pyrochlore Lu2V2O7
functional: HSE06 hybrid DFT
calculated Eg: 2.09 eV

TlBiCuCl6 in C2
functional: HSE06 hybrid DFT
calculated Eg: 2.19 eV